Computed values

non-polar Pbcn phase of ZrO2 with 6.25% of the cations replaced by Ba and 12.5% by Ta, cell and ions relaxed to zero stress, single Zr26Ta4Ba2O64 SQS cell by r2SCAN+rVV10 -> effective coordination number of O 2.7, mean bond distance of O to its bonded neighbours 2.084 Å
the reaction Al(CH3CH(CH2)CH3)3* + CuCl* → Al(CH3CH(CH2)CH3)3Cl* + Cu* on Al/Cu-terminated θ-CuAl2(101) by r2SCAN+rVV10//rev-vdW-DF2 (remark: the same calculation in rev-vdW-DF2 missed its lab check; only an estimate, as no saddle converged) -> ΔE‡ from the separately adsorbed reactants 0.49 eV
aqueous oxidation of the Ge-Ge bond of Ge(OH)2-Ge on an edge of a ten-atom cage cut from germanium and capped with H, as on a (100) face (a cluster model of germanium) by peracetic acid, extra explicit H2O: 3, etchant: 1 mol/L, reaction type: multistep oxidation by r2SCAN-D4/SMD//B3LYP-D4 (remark: this method missed its lab check; B3LYP-D4 and ωB97M-V disagree, so the saddle may be misplaced; ωB97M-V's barriers for Ge and SiGe are far above those from measured etch rates) -> activation free energy at 25 °C (largest rise from the reactants or any earlier minimum) 59.0 kJ mol⁻¹, log10 of the Eyring rate constant per bond (s⁻¹) at 25 °C and 1 M etchant 2.4
W(110)/a-Al2O3/W(110) MIM structure with 6.2 added oxygen atoms per nm², interstitial O (1.4 Å outside the electrode's outer plane; nearest its centre are O at 0.0 Å, W at 2.1 Å and W at 2.1 Å) in a stack by PBEsol on r2SCAN geometries (remark: atoms' shifts narrowly missed their lab check; one small model of the interface; the stack has a lower, rebuilt form) -> initial-state O 1s core-electron binding energy shift (ΔCEBE) induced by the defect on one atom lying 2.8 Å from its centre, the higher in value of 2 classes at that radius -0.01 eV, initial-state O 1s BE shift due to the defect for the atom with the lower of 2 distinct values 2.9 Å from its center -0.24 eV, initial-state O 1s core-electron binding energy shift (ΔCEBE) induced by the defect on one atom lying 2.9 Å from its centre, the higher in value of 2 classes at that radius -0.06 eV, O 1s ΔBE due to the defect (initial state, single atom, r = 3.0 Å from the defect centre) -0.24 eV, W 4f ΔBE due to the defect (initial state, single atom, r = 3.3 Å from the defect centre) -0.01 eV, initial-state Al 2p BE shift due to the defect for the atom with the lower of 2 distinct values 3.4 Å from its center -0.24 eV
zircon (ZrSiO4), aluminum-for-silicon substitution, net spin moment: 1 μB for charge 0, 0 μB for charge -1 by r2SCAN (remark: the same atoms are lower as another defect; this method missed its lab check) -> (0/-) CTL above the VBM 0.11 eV, (0/-) CTL below the CBM 5.13 eV
cubic RuSi (ruthenium monosilicide) [Pm-3m], interstitial cobalt diffusion by PBEsol on r2SCAN geometries (remark: not checked against measurements) -> migration barrier in all three dimensions 0.30 eV, transition-state solution energy of Co, highest saddle, vs. elemental bulk Co 5.79 eV
rutile germanium dioxide [P42/mnm], ruthenium-for-germanium substitution, charge +1, spin 3/2, about D2h symmetry, nucleus: Ge with 6 O at 1.87 to 1.95 Å, 3.48 Å from the atom with the most spin, mean of 4 alike by DD-PBE0 on HSE06 geometries -> N↑ − N↓ in the atom's Voronoi cell 0.002 electrons
wurtzite AlN [P63mc], Ca on Al's site next to a vacancy of Al, net spin 1 μB at charge -1 and 2 μB at charge -2, in a metastable form at charge -1 by HSE06 (remark: may be a broken-symmetry spin state; the pair isn't bound at some charges) -> ΔQ (-1/-2) 1.36 amu^½ Å, largest atomic displacement between the -1 and -2 charge states 0.12 Å
a-HfO2 with 6.7 OH per nm², modified by swapping OH for Cl at 3.3 per nm², recoil ejection of Hf from the surface, surface-normal outward recoil, E_r = 15.57 eV, Hf with 5 Hf-O / 2 Hf-Cl bonds to the surface, 3.39 Å below the topmost atom, lateral cell 1.19 nm², 0 K, one trajectory by r2SCAN molecular dynamics (remark: may be off, as the trajectory didn't conserve energy well; a learned potential made the glass) -> potential energy gain after 494.31 fs 10.38 eV, potential energy gain after 556.88 fs 11.43 eV
bare Mo(110), Ti atom (bonded to 4 I, and to 4 Mo of the surface) of intact adsorbed TiI4, coverage 0.89 per nm² by PBEsol ΔSCF on r2SCAN+rVV10 geometries (remark: its lab check passed, but had no case like this; partly dissociated, with a bond stretched by over 18%; its calibration, in a metal, may not carry over; at best metastable, as a reacted form is lower; less sure for a transition metal in a compound) -> Ti 2p3/2 BE (vs. E_F, one-point calibration to experiment) 453.89 eV
V_O defect in the interface region of a-Al2O3 on a-SiO2, at a depth of 0.5 Å in amorphous SiO2 from interface 1, with 1 Al and 1 Si nearest neighbors by HSE06 (remark: one site in one model; a metastable level; a lower state of another sort isn't counted; this method missed its lab check) -> +2/+1 CTL referenced to the VBM of amorphous Al2O3 2.68 eV, trap level (+2/+1) below E_C of a-Al2O3 2.75 eV, +2/+1 CTL referenced to the VBM of amorphous SiO2 3.21 eV, trap level (+2/+1) below E_C of a-SiO2 4.27 eV
beta-gallium oxide [C2/m], complex formed by an aluminum-for-gallium substitution and a titanium-for-gallium substitution, charge 0, spin 1/2, on the Ga site with 6 O at a mean 2.00 Å and the Ga site with 6 O at a mean 2.00 Å, about C1 symmetry, nucleus: Ga with 4 O at 1.82 to 1.86 Å, 3.33 Å from the atom with the most spin by PBEsol on HSE06 geometries -> ⁶⁹Ga quadrupolar coupling constant C_Q 14.6 MHz, N↑ − N↓ in the atom's Voronoi cell 0.002 electrons
fluorinated (-111) facet of m-ZrO2 carrying 18.0 F per square nanometre, ligand transfer F* + NbCl5 → Cl* + NbFCl4, which hands Cl to a top Zr atom (originally bonded to 5 F and 3 O), 1.33 nm² supercell by r2SCAN+rVV10 (remark: this method missed its lab check on barriers; a higher saddle may lie on the way; the starting site has a lower form; the surface is metastable, as it has a lower form) -> E(TS) − E(adsorbed state) 0.51 eV, energy of the transition state relative to the isolated reactants -0.30 eV, reverse activation energy from the adsorbed products 0.02 eV
GeH2(SiH3)–SiH3 + H2O (aqueous Ge–Si cleavage, SiGe cluster model), 1 extra explicit H2O, pure water with no added etchant, direct, adduct-free by ωB97M-V/SMD//B3LYP-D4 (remark: this method missed its lab check; ωB97M-V's barriers for Ge and SiGe are far above those from measured etch rates) -> gas-phase electronic component of the free-energy barrier at 25 °C 190.7 kJ mol⁻¹, implicit solvation contribution to the free energy barrier at 25 °C -19.0 kJ mol⁻¹, contribution of the zero-point energy change to the free energy of activation at 25 °C 1.6 kJ mol⁻¹, thermal enthalpy contribution to ΔG‡ at 25 °C -0.7 kJ mol⁻¹, −TΔS contribution to ΔG‡ at 25 °C 34.9 kJ mol⁻¹
trigonal Al3Ni2 [P-3m1], Cl trapped at a vacancy of Ni, Cl in 4-fold Al coordination by r2SCAN -> minimum Cl-Al distance 2.12 Å, Cl offset from the closest perfect-lattice Ni position (a vacancy) 0.69 Å
amorphous In-Ga oxide (In:Ga = 2:1), random O atom, defect-free by r2SCAN with half a core hole (remark: such values missed their lab check; a learned potential made the glass) -> O K-edge XAS onset energy averaged over 64 sites (at a cross section of 0.25 Mb, broadened by 1 eV, aligned to the experimental ZnO peak) 531.84 eV, 64-site minimum of the O K-shell photoabsorption threshold E_th (0.25 Mb crossing, 1 eV smearing, calibrated to the experimental ZnO peak position) 530.31 eV, highest O K-edge XAS onset energy among 64 sites (at a cross section of 0.25 Mb, broadened by 1 eV, aligned to the experimental ZnO peak) 533.15 eV, O K-edge onset std. dev. (1σ, 64 sites) 0.54 eV, O K-edge absorption onset averaged over the 10 sites bonded to 2 In and 1 Ga (0.25 Mb threshold, 1 eV broadening, calibrated to the measured ZnO peak) 531.70 eV, O K-edge absorption onset averaged over the 10 sites bonded to 2 In and 2 Ga (0.25 Mb threshold, 1 eV broadening, calibrated to the measured ZnO peak) 532.41 eV
short-circuited Pt(110)/ZrO2(001)/Pt(110) capacitor with a polar Pca2_1 film, 8 cation planes thick, fcc Pt strained to fit the film, abrupt single-domain model, polarization counted from cubic fluorite, polarized from bottom to top, with one O moved from the film's outermost layer into the electrode at the top interface, one per 80 Å², neutral cell by PBEsol with a finer k-mesh on r2SCAN+rVV10 geometries (remark: the same calculation in r2SCAN+rVV10 missed its lab check; the electrode is strained by up to 5.3%; an electrode reconstructed; the defect may be spread over several sites; includes a change in the film far from the defect) -> net energy of relocating that O atom into the electrode 2.96 eV
nitrided SiO2 on the polar faces of 4H-SiC, O atom (bonded to 3 Si at 1.76 to 1.79 Å; 4.5 Å from the defect's centre; 5.4 Å into the amorphous SiO2 from the interface at the Si face (0001) of 4H-SiC) at an O vacancy (charge +2; 2.3 Å into the amorphous SiO2 from the interface at the C face (000-1) of 4H-SiC) in a stack by PBEsol ΔSCF on HSE06 geometries (remark: atoms' shifts narrowly missed their lab check; one small model of the interface; not converged with the cell's size) -> O 1s CLS vs. the same atom with the defect absent 3.36 eV, initial-state contribution to the O 1s core-level shift relative to the same atom without the defect 3.77 eV
gaseous B(SiH3)3, name: tris(silyl)borane by binary-encounter-Bethe (BEB) theory on Hartree-Fock orbitals with an ωB97M-V threshold (remark: this method missed its lab check) -> maximum total electron-impact ionization cross section 15.4 Å²
the reaction CH2CHCH* + O* → CHCHCH* + OH* on Pt(111) by optB88-vdW//rev-vdW-DF2 (remark: not checked against measurements) -> reaction energy for separately adsorbed reactants and products 0.23 eV
4H-SiC(000-1), with one H on each top C atom, after adsorbing 3.1 HCl per nm², 0.98 nm² cell by r2SCAN+rVV10 (remark: a rebuilt layer, which a real surface needn't reach; on the hexagonally stacked one of this polytype's two terraces; this method missed its lab check on level shifts) -> vacuum-level shift ΔE_vac from the unmodified surface, with the slab-interior potential as reference 0.89 eV
amorphous multicomponent oxide with In, Ga and Zn cations in a mole ratio of 2:3:1, O atom (bonded to 2 In and 1 Ga; 3.45 Å from the defect) at interstitial H (charge -1; as a hydroxyl; nearest metals Ga at 2.5 Å, In at 2.7 Å, In at 2.8 Å, In at 3.0 Å and Ga at 3.0 Å) by HSE06 on r2SCAN geometries (remark: such values missed their lab check; a learned potential made the glass; it may ionize in a larger cell; metals trap two of the electrons, and in HSE06 such forms are almost never as stable as charge +1) -> ¹⁷O quadrupole coupling constant (C_Q) 5.72 MHz
otherwise hydrogen-terminated Si(001) 2x1 surface, reaction PHC(CH3)3* → PH2* + CH2C(CH3)2(g) (β-hydride elimination; the group's β H atom goes to the P atom that bore the alkyl) at the two atoms of one dimer (Si-PHC(CH3)3 and Si-H), 2.36 nm² supercell by rev-vdW-DF2//r2SCAN+rVV10 (remark: not checked against measurements; a lower path may exist; a structure isn't fully relaxed) -> activation energy 2.30 eV, reverse activation energy from the adsorbed products 1.50 eV
diamond-cubic germanium, complex formed by a substitutional gallium atom and a monovacancy, minimum-energy configuration at every charge state by HSE06 (remark: the spin is unsure) -> (-1/-2) charge transition level above the VBM at -1.5% hydrostatic volume change 0.428 eV, (-1/-2) charge transition level above the VBM at +1.5% hydrostatic volume change 0.444 eV, defect level (-1/-2) above E_v with +2% biaxial strain in the (001) plane, in the energetically preferred orientation 0.206 eV, defect level E(-1/-2) − E_v in the most stable orientation, uniaxially stressed along [110] to -1% strain 0.352 eV, defect level E(-1/-2) − E_v in the most stable orientation, uniaxially stressed along [110] to +1% strain 0.346 eV
B at the Σ17 (410)[001] symmetric tilt grain boundary in fcc Cu, interstitial, 1.26 solute atoms per nm² by PBEsol + Landauer transport (remark: the same calculation in r2SCAN missed its lab check on pure metals' clean boundaries; may not be converged) -> ΔRA relative to the clean boundary 0.031 fΩ m², RA product 0.159 fΩ m², mean probability of electron backscattering at the interface 15.3 %, area-normalised Landauer conductance, G/A 0.9643 ×10¹⁵ S/m²
gaseous SnH3Et, name: ethyltrihydridotin by binary-encounter-Bethe (BEB) theory on Hartree-Fock orbitals with an ωB97M-V threshold (remark: this method missed its lab check) -> maximum total electron-impact ionization cross section 10.7 Å²
missing O atom near the interface of a GeO2 film on Ge(001), 1.9 Å into the amorphous GeO2 from interface 1, total charge 0, reaction: Ge-Ge + HF → Ge-F + H-Ge by HSE06 (remark: one path at one site in one model; not checked against measurements) -> initial-state energy, E_IS, with the lone neutral site and HF in the gas phase as the energy zero -0.13 eV, E_TS relative to neutral site + HF(g) 1.75 eV
alpha-gallium nitride, complex formed by a lithium-for-gallium substitution and a zinc-for-gallium substitution, M_tot = 1 μ_B at q = 0, M_tot = 2 μ_B at q = -1, metastable state at q = -1 by HISS -> ΔQ (0/-1) 3.20 amu^½ Å, largest atomic displacement between the 0 and -1 charge states 0.32 Å
β-Si3N4(0001) surface terminated with 6.0 NH2 and 6.0 NH per nm², band of the C-H stretch of CH3 bonded to N (mixed with the antisymmetric C-H stretch of CH3 bonded to N; the higher in wavenumber of 2 such; 2 modes per cell) at the reacting site before the step N-Hf(NH2)(NMe2)2* + NH3 → N-Hf(NH2)2(NMe2)* + HNMe2 (earlier: Hf(NMe2)4 binds at N-H and loses NMe2 as HNMe2, then NH3 replaces the grafted group's NMe2 with NH2, releasing HNMe2), 1.5 nm² surface cell by r2SCAN+rVV10 (remark: not checked against measurements) -> integrated IR absorption intensity per cell, polarised along the surface normal 15 km/mol
Mn substituting for Ni at the coincidence interface of NiAl(110) with Ru(0001), one solute atom per 0.93 nm², matched at 8:15 surface cells, rotated by 30°, Ru strained by -0.2% and -2.2% by r2SCAN (remark: this method missed its lab check; an idealized interface, with no sites tried inside the Ru; the conductor would break within itself first) -> Rice-Wang ΔW_sep per solute, solute retained on the cleaved Ru surface (< 0 embrittling) 0.69 eV, segregation-induced change in ideal work of fracture per unit area, solute ending up on the Ru fracture surface 0.12 J m⁻²
amorphous In-Ga-Zn oxide (In:Ga:Zn = 2:1:1), O atom (of those within 4 Å) whose 1s level changes most at interstitial H (charge -1) by HSE06 on r2SCAN geometries (remark: such values missed their lab check; a learned potential made the glass; some sites aren't minima in HSE06; some sites include a lasting rearrangement of the glass; most sites probably have a lower form) -> mean magnitude of the ¹⁷O quadrupolar coupling constant C_Q over 32 sites 3.85 MHz, lowest absolute value of C_Q(¹⁷O) across 32 sites 1.39 MHz, maximum absolute nuclear quadrupole coupling constant C_Q of oxygen-17 among 32 sites 5.76 MHz, 1σ width of the distribution of oxygen-17 quadrupolar coupling (C_Q) magnitudes over 32 sites 1.27 MHz, ¹⁷O C_Q magnitude (mean of the 6 sites with 2 In and 1 Zn neighbors) 4.42 MHz
amorphous multicomponent oxide with In, Ga and Zn cations in a mole ratio of 2:1:3, In atom (neighbours O at 2.10, 2.11, 2.15, 2.29 and 2.42 Å; H at 1.90 Å; nearest metal In at 3.15 Å; 1.9 Å from the defect) at an O vacancy holding two H (charge 0; as two H on metals; the missing O was bonded to 2 In and 2 Zn; nearest metals In at 2.2 Å, In at 2.2 Å, Zn at 2.4 Å, Zn at 3.1 Å and Zn at 3.1 Å) by LAK ΔSCF on r2SCAN geometries (remark: not checked against measurements; a learned potential made the glass) -> In 3d BE shift vs. mean In BE of the defect-free film -0.36 eV